According to DFT (r2SCAN), intermetallic Cu2AgAl in Pmmn has a states at the Fermi level per eV per atom of its element (Cu 3d) of 0.10, a states at the Fermi level per eV per atom of its element (Ag 4d) of 0.066 and a states at the Fermi level per eV per atom of its element (Al 3p) of 0.46.